DFT results

Formula	Space group	Theory	G-modulus [GPa]	Young's modulus [GPa]
triclinic CuCd2(PO4)2	P-1	r2SCAN+U	30	80
triclinic Y11RuF36 (yttrium ruthenium fluoride)	P1	r2SCAN meta-GGA	53	140